Calculated properties

When a Pt atom (in C8H13Pt; bonded to 7 C, and to Si of the surface) of reacted Pt(MeCp)Me3 (split into C8H13Pt (on Si) and CH3 (on Si)) on bare, unpassivated NiSi(010) (space group No. 62, Pnma setting, b shortest) (adsorbed at a surface density of 0.89 × 10¹⁴ per cm²) is calculated with r2SCAN+rVV10 (remark: the thin slab distorts; the surface is metastable, as it has a lower form; other products may be lower), the shortest bond length Pt-C is 2.06 Å, the longest bond length Pt-C is 2.42 Å, the bond length Pt-Si (to the surface) is 2.37 Å and the height above the adsorbate-free surface's top heavy atom is 2.6 Å.